DFT results

We ran DFT-PBEsol on orthorhombic Cu₂PbTe₄Zn (space group Aem2) and found that its DOS near EF (about ±0.4 eV) is 0.438 states/eV per atom.